CaAu4In (Cmcm)
functional: r2SCAN
unscreened intraband plasma energy: 5.50 eV
unscreened plasma energy (minimum over polarisation directions): 4.68 eV
lowest plasmon energy: 9.78 eV
LSPR quality factor −ε′/ε″ (λ = 633 nm): 1.1
solar-weighted absorptance of an optically thick sample: 27 %
T$_{lum}$ (film thickness 10 nm): 31 %

CaCu5-type Ni$_{5}$Y
functional: r2SCAN
number of 4d electrons per yttrium atom in filled states: 2.3
E$_{F}$-referenced center of mass of the occupied Y 4d partial DOS: -2.83 eV
number of 3d electrons per nickel atom in filled states: 8.8
E$_{F}$-referenced center of mass of the occupied Ni 3d partial DOS: -1.99 eV

Cs$_{6}$OTe$_{2}$ (Fm-3m)
functional: HSE06
computed bandgap energy: 2.57 eV

K$_{3}$YP$_{2}$O$_{8}$ (P-3m1)
functional: r²SCAN + spin-orbit coupling
r2SCAN gap with SOC: 5.72 eV

Sn$_{3}$ZnV$_{12}$ (Pmmm)
functional: r2SCAN
maximum spin moment within an atomic sphere: 1.49 μ_B
altermagnetic stabilisation energy, min E$_{other}$ − min E$_{AM}$: -3.7 meV per magnetic atom

Zn$_{4}$RhMg (F-43m)
functional: r2SCAN
rhodium 4d density of states at the Fermi energy per eV per rhodium atom: 0.45
zinc 3d density of states at the Fermi energy per eV per zinc atom: 0.008

Sr$_{2}$Ba (Pnma)
functional: r2SCAN
ρ: 2.87 g cm⁻³

Zn$_{4}$IrHf$_{5}$ (P4/mmm)
functional: r2SCAN
interband ε$_{2}$ at 0.5 eV: 50
interband ε$_{2}$ at 0.75 eV: 33
interband ε$_{2}$ at 1 eV: 28
interband ε$_{2}$ at 1.25 eV: 24
interband ε$_{2}$ at 1.5 eV: 27
interband ε$_{2}$ at 2 eV: 27